Calculated properties

We ran LDA on CuInGa4Te8 (#111) (remark: doubtful: it includes the strain energy of another functional's geometry) and found that its E_form is -0.24 eV/atom.
We ran MS2 on Sn3SeS5 (#146) (remark: doubtful: it includes the strain energy of another functional's geometry) and found that its E_form is -0.50 eV/atom.
We ran MACE-MPA-0 (machine-learned potential) on Cd2HgZnSe3S (#25) and found that its E_form is -0.54 eV/atom.
We ran MS2 on RbAuI2 (#194) (remark: doubtful: it includes the strain energy of another functional's geometry) and found that its E_form is -0.81 eV/atom.
We ran r2SCAN on Pb5SSe2Te2 (I4mm) and found that its E_form is -0.58 eV/atom.
When BaCo2C2 (#139) is calculated with PBEsol, the E_form is -0.10 eV/atom.
When KNaSnF6 (#149) is calculated with MS1, the E_form is -2.72 eV/atom.
We ran r²SCAN+SOC on BaTa2P2 (I4/mmm) and found that its E_form is -0.91 eV/atom.
When GeSi5 (I-4m2) is calculated with r2SCAN, the E_form is 0.01 eV/atom.
When Cd5S3Te2 (C2) is calculated with PET-OMAD-S (machine-learned potential), the E_form is -0.51 eV/atom.
When AgZnPO4 (I-4) is calculated with TPSS (remark: doubtful: it includes the strain energy of another functional's geometry), the E_form is -1.60 eV/atom.
When Ta2Au2In (#139) is calculated with HSE06, the E_form is -0.01 eV/atom.
We ran LDA on Ga2BAs2Sb (#44) and found that its E_form is -0.08 eV/atom.
We ran MS0 on MgCdSeTe (#160) and found that its E_form is -0.86 eV/atom.
We ran WC on SnHfSi2O8 (#12) (remark: doubtful: it includes the strain energy of another functional's geometry) and found that its E_form is -2.54 eV/atom.
When KNaLiVTe4 (#82) is calculated with HSE06, the E_form is -0.73 eV/atom.
When Pb5S3Te2 (I-4m2) is calculated with PBEsol, the E_form is -0.24 eV/atom.
When Cu2ZnGeTe4 (#121) is calculated with r2SCAN, the E_form is -0.23 eV/atom.
We ran HSE06 on GeTa3C3Sn (#38) and found that its E_form is 0.35 eV/atom.
We ran PBEsol on TiRuC (#31) and found that its E_form is -0.47 eV/atom.
When W4CuAl5 (#123) is calculated with HSE06 (remark: doubtful: it includes the strain energy of another functional's geometry), the E_form is 0.18 eV/atom.
We ran r2SCAN on BiSc2AlN4 (#47) and found that its E_form is -1.01 eV/atom.
We ran TM on W3Co (Pm-3n) (remark: doubtful: it includes the strain energy of another functional's geometry) and found that its E_form is 0.17 eV/atom.
We ran SCAN on CaY3 (#25) and found that its E_form is 0.10 eV/atom.
We ran r²SCAN+D3(BJ)-ATM on Zr4TeSe3 (#107) and found that its E_form is -1.32 eV/atom.
When calcium metatantalate (CaTa2O6) (#162) is calculated with LDA, the E_form is -3.33 eV/atom.
When La2PtGa (#123) is calculated with TM, the E_form is -0.74 eV/atom.
When HfGa2 (#191) is calculated with r²SCAN+SOC, the E_form is -0.38 eV/atom.
We ran LDA on Ni4GaAs3 (#187) (remark: doubtful: it includes the strain energy of another functional's geometry) and found that its E_form is -0.35 eV/atom.
When Ga4GeAs2Se (I-42m) is calculated with r2SCAN, the E_form is -0.41 eV/atom.
When RbOsF6 (R-3m) is calculated with HSE06 (remark: doubtful), the E_form is -2.31 eV/atom.
When Ga5In3P8 (P3m1) is calculated with r²SCAN+rVV10, the E_form is -0.41 eV/atom.